First-principles data

ScAl5N6 in R3, neutral N vacancy (site 2 of 4), 24-atom cell by DFT-PBE → cell spin magnetic moment 0.920 μ_B, maximum local spin moment 0.150 μ_B
monoclinic Mo₂TaS₅Se in Cm, sheet, 1 layer by PBE+D3(BJ) → ΔHf -0.90 eV/atom
Pd, Pdᵢ⁰ center, 27-atom cell by DFT-PBEsol (remark: doubtful) → density of states N(E) averaged over approximately EF ± 0.4 eV 1.492 states/eV per atom
trigonal ordered Ga₀.₅Al₀.₅N in P3m1, Alᵢ⁰ center, 36-atom cell by DFT-PBEsol → largest host-atom relaxation distance 1.154 angstrom
Sn4SiGe3 in P3m1, In substituting for Sn (next to 3 Ge and 1 Sn), under +3% of biaxial strain in the (0001) plane (on the ordered crystal's own axes), 6.25% In by DFT-PBEsol → density of states N(E) averaged over approximately EF ± 0.4 eV 0.173 states/eV per atom
orthorhombic NiSrO₂ in Cmcm, (0 0 1) surface, 7.4 Å film by PW91 → maximum local spin moment 1.222 μ_B
rhombohedral ordered Si₀.₅Sn₀.₅ in R3̄m, Al_Sn center, 12.5% Al by DFT-r2SCAN → density of states N(E) averaged over approximately EF ± 0.4 eV 0.190 states/eV per atom
InTe in I4/mcm, (101) surface, 8.1 Å film by WC → ionization potential 4.16 eV
hexagonal ordered Ta₀.₅Nb₀.₅C in P6̄m2 by DFT-PBE → V/N 11.2 Å³ per atom
Pt2GeSi in P21/m, (010) surface, 5.5 Å film by DFT-PBE → work function 4.73 eV
MnP-type NiSi, (1 0 0) surface, 10.4 Å film by vdW-DF-C09 → density of states N(E) averaged over approximately EF ± 0.2 eV 0.391 states/eV per atom
cubic Laves phase Ni₂Ca, V_Ni⁰ center, 24-atom cell, Ca-rich by DFT-PBEsol → formation energy E_f 1.19 eV